Computed values

DFT (PBEsol) run on η-Ni3Ti(0001) slab (space group P63/mmc, hexagonal), 18.5 Å thick film finished: work function = 5.11 eV
HISS+SOC run on Pb2Pt(100) slab (space group I4/mcm, tetragonal), 13.9 Å thick film finished: work function = 3.84 eV
vdW-DF-C09 run on Cu5In(100) slab (space group Cmmm, orthorhombic), 7.6 Å thick film finished: work function = 4.43 eV
HISS run on AgAuPdSn(110) slab (space group F-43m, cubic), 13.8 Å thick film (remark: doubtful) finished: work function = 4.58 eV
DFT (PBEsol) run on Hf3RuZn2, slab model of the (110) surface, around 9 angstroms thick, outermost ruthenium swapped out for manganese finished: work function = 4.30 eV
r2SCAN meta-GGA run on MnPt7Si2 (space group I4/mmm), (100) surface, 5.9 Å film (remark: not the ground state) finished: work function = 5.08 eV
HSE06 hybrid DFT run on InPt4Sc3(10-10) slab (space group R-3m, rhombohedral), 5.3 Å thick film finished: work function = 3.69 eV
DFT (PBEsol) run on Ca5Mg(11-20) slab (space group P-6m2, hexagonal), 3.8 Å thick film finished: work function = 2.80 eV
HSEsol run on CaPd2InGa (space group P4/nmm), (100) surface, 4.3 Å film (remark: doubtful) finished: work function = 3.84 eV
DFT (PBEsol) run on L12 Ni3Sn(111) slab, 6.4 Å thick film finished: work function = 4.76 eV
DFT (PBEsol) run on AgSr8(001) slab (space group I4/mmm, tetragonal), 4.4 Å thick film finished: work function = 2.67 eV
DFT (PBEsol) run on Ag4Mg2Sr, slab model of the (100) surface, thickness ≈ 11 Å, indices referred to the ordered cell, Zn substituted for the outermost Ag finished: work function = 4.01 eV
HSE12s run on N2ScZr(11-20) slab (space group R-3m, rhombohedral), 4.8 Å thick film finished: work function = 2.49 eV
HSE06 hybrid DFT run on Hf5N5Ti(100) slab (space group C2/m, monoclinic), 4.7 Å thick film finished: work function = 3.26 eV
DFT (PBEsol) run on Ag3CoCu2(11-20) slab (space group P3m1, trigonal), 5.4 Å thick film finished: work function = 4.35 eV
r2SCAN meta-GGA run on CaNbRh2, (110) film, about 9 Å thick (on the ordered crystal's own axes) finished: work function = 3.57 eV
HSE06 hybrid DFT run on HfNb2VC4 (space group I4/mmm), (100) surface, 11.1 Å film finished: work function = 3.64 eV
HSE06 hybrid DFT run on Ti2ZrMoTe8 (space group P2/m), sheet, 2 layers (remark: not the ground state) finished: work function = 5.08 eV
HSEsol run on C2OTi6(001) slab (space group P42/mnm, tetragonal), 9.2 Å thick film finished: work function = 3.18 eV
DFT (PBEsol) run on PPt3Y(100) slab (space group I4mm, tetragonal), 5.9 Å thick film finished: work function = 4.24 eV
HSE12s run on MoW(100) slab (space group P4/nmm, tetragonal), 4.4 Å thick film finished: work function = 4.56 eV
vdW-DF2 run on BaRuIrGe2 (space group I-4m2), (100) surface, 12.8 Å film finished: work function = 3.50 eV
r2SCAN+rVV10 run on SnYbZn(11-20) slab (space group P63mc, hexagonal), 9.2 Å thick film finished: work function = 3.81 eV
r2SCAN meta-GGA run on AgCuSr(100) slab (space group I-4m2, tetragonal), 8.5 Å thick film finished: work function = 3.12 eV